Cu (Fm-3m), Co-O pair (Co on Cu's site and interstitial O), 108-site supercell, 1.91 Å apart, sharing 4 host neighbours, O beside 5 Cu; r2SCAN meta-GGA (remark: a lower filling of the d orbitals may be missing); Co magnetic moment 1.80 Bohr magnetons; O magnetic moment 0.03 Bohr magnetons